DFT results

GaGe$_{4}$In$_{3}$O$_{14}$ (No. 166) by r2SCAN+D3(BJ) (remark: doubtful: the cell and its end members may not have kept one structure) -> energy relative to the composition-weighted average of In$_{2}$Ge$_{2}$O$_{7}$ and Ga$_{2}$Ge$_{2}$O$_{7}$ in their Fd$\bar{3}$m forms -6.385 meV atom⁻¹